First-principles data

Calculations on CdMg₂O₄Zn in Cm, no. 8 (under biaxial strain of +1% in the (001) plane, other dimensions fixed) with MACE-MPA-0+D3(BJ) (machine-learned potential) yield a ΔE vs. the undeformed cell of 1.876 meV per atom and a half-trace of the in-plane stress tensor (compression negative) of 2.254 GPa.

With DFT (r2SCAN), we obtain for hafnium germanate in Cmmm, no. 65 (under biaxial strain of +3% in the (001) plane, other dimensions fixed) a ΔE vs. the undeformed cell of 27.97 meV per atom and a half-trace of the in-plane stress tensor (compression negative) of 13.10 GPa.

Calculations on HgPtTi in P4/nmm, no. 129 (+1.2% shear deformation between [100] and [001]) with MACE-MPA-0 (machine-learned potential) yield a ΔE vs. the undeformed cell of 0.330 meV per atom and a shear stress σs of 0.482 GPa.

With DFT (PBEsol), we obtain for As₂Ga₃In₂Sb₃ in R3m, no. 160 (+1% (10-10) biaxial strain) a ΔE vs. the undeformed cell of 1.630 meV per atom and a half-trace of the in-plane stress tensor (compression negative) of 0.962 GPa.

Calculations on Ba₄SrTe₅ in R-3m, no. 166 (uniaxial [0001] strain of +3.6%, laterally clamped) with MS-PBEl yield a ΔE vs. the undeformed cell of 7.425 meV per atom and a longitudinal stress in uniaxial tension (+) or compression (−) of 1.565 GPa.

Calculations on ZnMoO4 in P2/c (+3% uniaxial strain along [001], other dimensions held) with DFT (r2SCAN) yield a ΔE vs. the undeformed cell of 8.304 meV per atom and a longitudinal stress in uniaxial tension (+) or compression (−) of 7.893 GPa.

With vdW-DF3-opt2, we obtain for BaSi2 in P4332 (+1% uniaxial strain along [001]) a ΔE vs. the undeformed cell of 0.440 meV per atom and a longitudinal stress in uniaxial tension (+) or compression (−) of 0.571 GPa.

With N12, we obtain for Al₄AsP₂Sb in Amm2, no. 38 (+0.75% (001) biaxial strain) a ΔE vs. the undeformed cell of 0.869 meV per atom and a half-trace of the in-plane stress tensor (compression negative) of 0.873 GPa.

With DFT (r2SCAN), we obtain for pyrite-type magnesium dioxide (-2% (001) biaxial strain) a ΔE vs. the undeformed cell of 8.134 meV per atom and a half-trace of the in-plane stress tensor (compression negative) of -6.732 GPa.

With mBEEF, we obtain for cubic boron monophosphide (+4.5% shear deformation between [110] and [001]) a ΔE vs. the undeformed cell of 14.90 meV per atom and a shear stress σs of 9.210 GPa.

Calculations on Ag₂CdGeS₄ in I-42m, no. 121 (uniaxial strain ε = +2% along [100]) with DFT (PBEsol) yield a ΔE vs. the undeformed cell of 0.841 meV per atom and a longitudinal stress in uniaxial tension (+) or compression (−) of 0.619 GPa.

Calculations on rock-salt indium monoarsenide (uniaxial strain ε = -4.5% along [110]) with r²SCAN+D3(BJ) (remark: doubtful) yield a ΔE vs. the undeformed cell of 13.89 meV per atom.

Calculations on F₆SnSr in P312, no. 149 (+1.8% shear deformation between [11-20] and [1-100]) with DFT (PBEsol) yield a ΔE vs. the undeformed cell of 0.117 meV per atom and a shear stress σs of 0.120 GPa.

Calculations on Si₇Sn in P-4m2, no. 115 (+0.5% (001) biaxial strain) with TPSS yield a ΔE vs. the undeformed cell of 0.470 meV per atom and a half-trace of the in-plane stress tensor (compression negative) of 0.742 GPa.

Calculations on Ge₉Si₇ in P3m1, no. 156 (uniaxial strain ε = +1.6% along [0001]) with r²SCAN+SOC yield a ΔE vs. the undeformed cell of 3.262 meV per atom and a longitudinal stress in uniaxial tension (+) or compression (−) of 3.008 GPa.

With SOGGA, we obtain for BSi2As in I-42d (-0.75% biaxial strain in the (001) plane) a ΔE vs. the undeformed cell of 1.265 meV per atom and a half-trace of the in-plane stress tensor (compression negative) of -1.610 GPa.